Compound; Space group; Method; Magnetic moment [μB/atom]
cubic SrPbZrVO6; F-43m, No. 216; TPSS; 0.10